First-principles data

| compound | system | functional | remark | result |
|---|---|---|---|---|
| amorphous indium gallium oxide with an atomic In:Ga ratio of 1:1 | O atom (bonded to 3 Ga; 3.30 Å from the defect) at an O vacancy (charge +2; the missing O was bonded to 3 Ga; nearest metals Ga at 2.0 Å, Ga at 2.2 Å, Ga at 2.3 Å, Ga at 3.2 Å and In at 3.5 Å) | LAK on r2SCAN geometries | such values missed their lab check; a learned potential made the glass | nuclear quadrupole coupling constant C_Q of ¹⁷O 6.25 MHz |
| amorphous In-Ga-Zn oxide (In:Ga:Zn = 10:1:1) | O atom (bonded to 4 In; 2.99 Å from the defect) at interstitial H (charge -1; as H on metal; nearest metals Zn at 1.8 Å, In at 1.9 Å, In at 2.9 Å, In at 3.3 Å and In at 3.4 Å) | LAK on r2SCAN geometries | such values missed their lab check; a learned potential made the glass; the structure isn't a minimum in HSE06; usually not the lowest form at this charge | nuclear quadrupole coupling constant C_Q of ¹⁷O -2.65 MHz |
| amorphous In-Zn oxide (In:Zn = 1:3) | O atom (bonded to 2 In and 3 Zn; to 2 In and 2 Zn without the defect; 2.76 Å from the defect) at an O vacancy holding one H (charge -1; as H on metal; the missing O was bonded to 1 In and 3 Zn; nearest metals Zn at 1.3 Å, In at 2.0 Å, Zn at 2.1 Å, Zn at 2.3 Å and Zn at 3.1 Å) | LAK on r2SCAN geometries | such values missed their lab check; a learned potential made the glass; it may ionize in a larger cell; metals trap two of the electrons, and in HSE06 such forms are almost never as stable as charge +1 | nuclear quadrupole coupling constant C_Q of ¹⁷O -2.01 MHz |
| amorphous gallium zinc oxide with an atomic Ga:Zn ratio of 5:1 | O atom (bonded to 3 Ga; 3.38 Å from the defect) at an O vacancy with one H 2.2 Å away (charge -1; as H on metal; the missing O was bonded to 2 Ga and 1 Zn; the metals nearest to the vacant site are Ga at 1.6 Å, Ga at 1.7 Å, Zn at 2.4 Å, Ga at 3.0 Å and Ga at 3.1 Å) | HSE06 on r2SCAN geometries | such values missed their lab check; a learned potential made the glass; metals trap two of the electrons | nuclear quadrupole coupling constant C_Q of ¹⁷O 5.09 MHz |
| amorphous gallium zinc oxide with an atomic Ga:Zn ratio of 1:2 | O atom (bonded to 1 Ga and 3 Zn at 1.87 to 2.06 Å) (the lower in coupling of 2 such), defect-free, quenched sample 6 | r2SCAN with semicore states | such values missed their lab check; a learned potential made the glass | nuclear quadrupole coupling constant C_Q of ¹⁷O -3.68 MHz |
| amorphous indium gallium oxide with an atomic In:Ga ratio of 1:5 | O atom (bonded to 3 Ga at 1.88 to 1.90 Å), defect-free, quenched sample 6 | LAK on r2SCAN geometries | such values missed their lab check; a learned potential made the glass | nuclear quadrupole coupling constant C_Q of ¹⁷O 5.60 MHz |
| amorphous In-Ga-Zn oxide (In:Ga:Zn = 1:4:1) | O atom (bonded to 2 Ga; 3.58 Å from the defect) at interstitial H (charge +1; as a hydroxyl; nearest metals Ga at 2.4 Å, In at 2.7 Å, Ga at 3.0 Å, Zn at 3.1 Å and Ga at 3.4 Å) | DFT (r2SCAN) | such values missed their lab check; a learned potential made the glass | nuclear quadrupole coupling constant C_Q of ¹⁷O -5.12 MHz; η_Q 0.55 |
| a-InGaZnO (In:Ga:Zn = 4:1:1) | O atom (bonded to 4 In; 2.77 Å from the defect) at an O vacancy holding one H (charge +1; as H on metal; the missing O was bonded to 3 In and 1 Zn; nearest metals In at 2.2 Å, In at 2.3 Å, Zn at 2.5 Å, In at 2.6 Å and Ga at 3.3 Å) | DFT (r2SCAN) | such values missed their lab check; a learned potential made the glass | nuclear quadrupole coupling constant C_Q of ¹⁷O 2.69 MHz; η_Q 0.72 |
| a-InGaZnO (In:Ga:Zn = 1:2:1) | O atom (bonded to 2 Ga and 2 Zn; 3.68 Å from the defect) at an O vacancy (charge 0; the missing O was bonded to 2 Ga and 2 Zn; nearest metals Ga at 1.3 Å, Zn at 1.8 Å, Zn at 2.0 Å, Ga at 2.4 Å and Ga at 3.2 Å) | LAK on r2SCAN geometries | such values missed their lab check; a learned potential made the glass; includes a lasting rearrangement of the glass | nuclear quadrupole coupling constant C_Q of ¹⁷O 3.02 MHz |
| a-InGaZnO (In:Ga:Zn = 5:1:3) | O atom (bonded to 1 In and 3 Zn; 2.42 Å from the defect) at an O vacancy holding two H (charge 0; as two H on metals; the missing O was bonded to 2 In, 1 Ga and 1 Zn; nearest metals Zn at 2.1 Å, Ga at 2.1 Å, In at 2.2 Å, In at 2.3 Å and In at 3.4 Å) | DFT (r2SCAN) | such values missed their lab check; a learned potential made the glass | nuclear quadrupole coupling constant C_Q of ¹⁷O -1.61 MHz; η_Q 0.53 |
| a-InGaZnO (In:Ga:Zn = 5:1:6) | O atom (bonded to 1 In and 3 Zn; 2.85 Å from the defect) at interstitial H (charge -1; as a hydroxyl; nearest metals Zn at 2.3 Å, Zn at 2.4 Å, Zn at 2.5 Å, In at 2.5 Å and Zn at 2.8 Å) | LAK on r2SCAN geometries | such values missed their lab check; a learned potential made the glass; it may ionize in a larger cell; metals trap two of the electrons, and in HSE06 such forms are almost never as stable as charge +1 | nuclear quadrupole coupling constant C_Q of ¹⁷O -1.03 MHz |
| amorphous In-Ga-Zn oxide (In:Ga:Zn = 3:1:1) | O atom (bonded to 4 In; 3.19 Å from the defect) at an O vacancy (charge 0; the missing O was bonded to 2 In, 1 Ga and 1 Zn; nearest metals Ga at 1.4 Å, In at 2.0 Å, In at 2.2 Å, Zn at 2.6 Å and Ga at 3.2 Å) | DFT (r2SCAN) | such values missed their lab check; a learned potential made the glass; it may ionize in a larger cell | nuclear quadrupole coupling constant C_Q of ¹⁷O -2.45 MHz; η_Q 0.35 |
| amorphous indium zinc oxide with an atomic In:Zn ratio of 1:2 | O atom (bonded to 1 In and 3 Zn; 3.86 Å from the defect) at an O vacancy holding two H (charge +2; as one H on metal and a hydroxyl; the missing O was bonded to 1 In and 3 Zn; nearest metals Zn at 1.7 Å, In at 1.9 Å, Zn at 2.2 Å, Zn at 2.7 Å and In at 3.3 Å) | DFT (r2SCAN) | such values missed their lab check; a learned potential made the glass | nuclear quadrupole coupling constant C_Q of ¹⁷O 3.71 MHz; η_Q 0.30 |
| amorphous indium gallium oxide with an atomic In:Ga ratio of 2:1 | O atom (bonded to 1 In and 2 Ga; 3.01 Å from the defect) at interstitial H (charge +1; as a hydroxyl; nearest metals In at 2.5 Å, In at 2.6 Å, Ga at 2.6 Å, In at 3.0 Å and In at 3.3 Å) | HSE06 on r2SCAN geometries | such values missed their lab check; a learned potential made the glass | nuclear quadrupole coupling constant C_Q of ¹⁷O 5.19 MHz |
| amorphous In-Ga-Zn oxide (In:Ga:Zn = 1:3:2) | O atom (bonded to 1 In, 1 Ga and 1 Zn; 3.41 Å from the defect) at an O vacancy holding two H (charge +2; as one H on metal and a hydroxyl; the missing O was bonded to 2 Ga and 2 Zn; nearest metals Zn at 1.5 Å, Ga at 1.9 Å, Zn at 2.2 Å, Ga at 2.3 Å and Ga at 3.3 Å) | LAK on r2SCAN geometries | such values missed their lab check; a learned potential made the glass | nuclear quadrupole coupling constant C_Q of ¹⁷O 6.24 MHz |
| amorphous In2O3 (a-In2O3) | O atom (bonded to 5 In; 2.35 Å from the defect) at an O vacancy holding one H (charge +1; as H on metal; the missing O was bonded to 3 In; nearest metals In at 2.1 Å, In at 2.2 Å, In at 2.3 Å, In at 3.1 Å and In at 3.2 Å) | LAK on r2SCAN geometries | such values missed their lab check; a learned potential made the glass | nuclear quadrupole coupling constant C_Q of ¹⁷O -3.12 MHz |
| amorphous In-Ga-Zn oxide (In:Ga:Zn = 4:2:3) | O atom (bonded to 2 In and 1 Ga; 3.15 Å from the defect) at interstitial H (charge -1; as a hydroxyl; nearest metals Zn at 2.4 Å, In at 2.7 Å, In at 2.8 Å, In at 2.8 Å and Ga at 3.4 Å) | LAK on r2SCAN geometries | such values missed their lab check; a learned potential made the glass; it may ionize in a larger cell; metals trap two of the electrons, and in HSE06 such forms are almost never as stable as charge +1; includes a lasting rearrangement of the glass | nuclear quadrupole coupling constant C_Q of ¹⁷O 4.21 MHz |
| a-InGaZnO (In:Ga:Zn = 2:3:1) | O atom (bonded to 3 In and 1 Zn; 3.38 Å from the defect) at an O vacancy (charge +2; the missing O was bonded to 3 In; nearest metals In at 2.2 Å, In at 2.4 Å, In at 2.7 Å, Ga at 2.8 Å and Zn at 3.3 Å) | LAK on r2SCAN geometries | such values missed their lab check; a learned potential made the glass | nuclear quadrupole coupling constant C_Q of ¹⁷O -2.02 MHz |
| amorphous indium gallium oxide with an atomic In:Ga ratio of 1:2 | O atom (bonded to 3 Ga; to 1 In and 3 Ga without the defect; 3.55 Å from the defect) at an O vacancy (charge +2; the missing O was bonded to 1 In and 2 Ga; nearest metals Ga at 2.1 Å, Ga at 2.2 Å, In at 2.9 Å, In at 3.3 Å and Ga at 3.4 Å) | LAK on r2SCAN geometries | such values missed their lab check; a learned potential made the glass | nuclear quadrupole coupling constant C_Q of ¹⁷O 5.24 MHz |
| amorphous indium zinc oxide with an atomic In:Zn ratio of 1:1 | O atom (of a hydroxyl; neighbours Zn at 2.04 Å (which has 4 O), Zn at 2.12 Å (4 O), In at 2.36 Å (5 O); H at 0.974 Å; 0.97 Å from the defect) at interstitial H (charge -1; as a hydroxyl; nearest metals Zn at 2.3 Å, Zn at 2.5 Å, In at 2.8 Å, Zn at 3.3 Å and In at 3.3 Å) | DFT (r2SCAN) | such values missed their lab check; a learned potential made the glass; it may ionize in a larger cell; metals trap two of the electrons, and in HSE06 such forms are almost never as stable as charge +1 | nuclear quadrupole coupling constant C_Q of ¹⁷O -5.64 MHz; η_Q 0.84 |
| a-InGaZnO (In:Ga:Zn = 2:1:3) | O atom (neighbours Ga at 1.84 Å (which has 4 O), Ga at 1.86 Å (5 O), Zn at 1.92 Å (3 O); 2.78 Å from the defect) at interstitial H (charge -1; as H on metal; nearest metals Zn at 1.6 Å, Zn at 1.7 Å, Ga at 2.5 Å, Zn at 2.5 Å and Ga at 3.0 Å) | LAK on r2SCAN geometries | such values missed their lab check; a learned potential made the glass; usually not the lowest form at this charge | nuclear quadrupole coupling constant C_Q of ¹⁷O -4.31 MHz; η_Q 0.59 |
| amorphous indium zinc oxide with an atomic In:Zn ratio of 5:1 | O atom (bonded to 4 In at 2.06 to 2.42 Å), defect-free, quenched sample 6 | LAK on r2SCAN geometries | such values missed their lab check; a learned potential made the glass | nuclear quadrupole coupling constant C_Q of ¹⁷O 3.16 MHz |
| a-InGaZnO (In:Ga:Zn = 3:1:2) | O atom (neighbours Ga at 1.86 Å (which has 4 O), In at 2.08 Å (6 O), In at 2.20 Å (6 O); 2.85 Å from the defect) at an O vacancy holding one H (charge -1; as H on metal; the missing O was bonded to 1 In, 1 Ga and 2 Zn; nearest metals Ga at 2.0 Å, Zn at 2.1 Å, Zn at 2.1 Å, In at 2.5 Å and Ga at 3.3 Å) | LAK on r2SCAN geometries | such values missed their lab check; a learned potential made the glass; it may ionize in a larger cell; metals trap two of the electrons, and in HSE06 such forms are almost never as stable as charge +1 | nuclear quadrupole coupling constant C_Q of ¹⁷O -4.15 MHz; η_Q 0.64 |
| amorphous gallium zinc oxide with an atomic Ga:Zn ratio of 2:1 | O atom (bonded to 2 Ga and 1 Zn; 3.89 Å from the defect) at an O vacancy with one H 3.4 Å away (charge +1; as H on metal; the missing O was bonded to 2 Ga and 1 Zn; the metals nearest to the vacant site are Ga at 1.7 Å, Ga at 2.0 Å, Zn at 2.1 Å, Ga at 3.3 Å and Zn at 3.4 Å) | LAK on r2SCAN geometries | such values missed their lab check; a learned potential made the glass | nuclear quadrupole coupling constant C_Q of ¹⁷O 5.25 MHz |
| amorphous indium zinc oxide with an atomic In:Zn ratio of 2:1 | O atom (bonded to 4 In at 2.04 to 2.35 Å), defect-free, quenched sample 8 | r2SCAN with semicore states | such values missed their lab check; a learned potential made the glass | nuclear quadrupole coupling constant C_Q of ¹⁷O -1.84 MHz |
| a-InGaZnO (In:Ga:Zn = 3:2:1) | O atom (bonded to 1 In, 2 Ga and 1 Zn; 3.14 Å from the defect) at an O vacancy with one H 2.3 Å away (charge -1; as H on metal; the missing O was bonded to 2 In and 2 Ga; the metals nearest to the vacant site are In at 1.8 Å, Ga at 2.2 Å, In at 2.4 Å, Ga at 2.4 Å and In at 2.8 Å) | DFT (r2SCAN) | such values missed their lab check; a learned potential made the glass; metals trap two of the electrons, and in HSE06 such forms are almost never as stable as charge +1 | nuclear quadrupole coupling constant C_Q of ¹⁷O 3.18 MHz; η_Q 0.05 |
| amorphous indium zinc oxide with an atomic In:Zn ratio of 1:5 | O atom (bonded to 4 Zn at 1.93 to 1.99 Å), defect-free, quenched sample 6 | LAK on r2SCAN geometries | such values missed their lab check; a learned potential made the glass | nuclear quadrupole coupling constant C_Q of ¹⁷O 3.32 MHz |
| non-crystalline InGaZnO4 formed by cooling at 270 kelvin per picosecond | O atom (bonded to 1 In, 1 Ga and 2 Zn; 3.99 Å from the defect) at an O vacancy (charge +2; the missing O was bonded to 1 In, 1 Ga and 1 Zn; nearest metals Zn at 1.9 Å, In at 2.2 Å, Zn at 2.5 Å, Ga at 3.1 Å and Zn at 3.4 Å) | DFT (r2SCAN) | such values missed their lab check; a learned potential made the glass; includes a lasting rearrangement of the glass | nuclear quadrupole coupling constant C_Q of ¹⁷O 3.41 MHz; η_Q 0.44 |
| amorphous In-Ga-Zn oxide (In:Ga:Zn = 1:3:6) | O atom (bonded to 2 Ga and 2 Zn; 2.99 Å from the defect) at an O vacancy holding one H (charge -1; as H on metal; the missing O was bonded to 2 Ga and 2 Zn; nearest metals Zn at 1.8 Å, Zn at 2.2 Å, Ga at 2.7 Å, Ga at 3.1 Å and Ga at 3.4 Å) | LAK on r2SCAN geometries | such values missed their lab check; a learned potential made the glass; it may ionize in a larger cell; metals trap two of the electrons, and in HSE06 such forms are almost never as stable as charge +1 | nuclear quadrupole coupling constant C_Q of ¹⁷O -2.52 MHz |
| amorphous In-Ga oxide (In:Ga = 3:1) | O atom (bonded to 3 In; 2.52 Å from the defect) at interstitial H (charge +1; as a hydroxyl; nearest metals In at 2.4 Å, In at 2.6 Å, In at 2.6 Å, In at 2.8 Å and In at 2.9 Å) | DFT (r2SCAN) | such values missed their lab check; a learned potential made the glass | nuclear quadrupole coupling constant C_Q of ¹⁷O 5.31 MHz; η_Q 0.46 |
| amorphous gallium zinc oxide with an atomic Ga:Zn ratio of 1:5 | O atom (bonded to 1 Ga and 3 Zn; 3.59 Å from the defect) at interstitial H (charge -1; as a hydroxyl; nearest metals Zn at 2.4 Å, Ga at 2.4 Å, Zn at 2.5 Å, Zn at 2.7 Å and Zn at 2.7 Å) | HSE06 on r2SCAN geometries | such values missed their lab check; a learned potential made the glass; metals trap two of the electrons, and in HSE06 such forms are almost never as stable as charge +1; includes a lasting rearrangement of the glass | nuclear quadrupole coupling constant C_Q of ¹⁷O -3.96 MHz |
| amorphous Ga2O3 (a-Ga2O3) | O atom (bonded to 3 Ga; 3.85 Å from the defect) (the lower in coupling of 2 such) at an O vacancy (charge +2; the missing O was bonded to 3 Ga; nearest metals Ga at 1.7 Å, Ga at 2.1 Å, Ga at 2.8 Å, Ga at 3.1 Å and Ga at 3.6 Å) | DFT (r2SCAN) | such values missed their lab check; a learned potential made the glass; includes a lasting rearrangement of the glass | nuclear quadrupole coupling constant C_Q of ¹⁷O 5.36 MHz; η_Q 0.39 |